Simulation summary

BaKr2F6 [C2/m]
functional: r2SCAN
E_f: -1.4 eV per atom